DFT results

We ran GW (G₀W₀@PBE) on ordered Ba₀.₅Sr₀.₅O in P4/mmm (at 3 GPa) and found that its calculated direct band gap is 3.464 eV.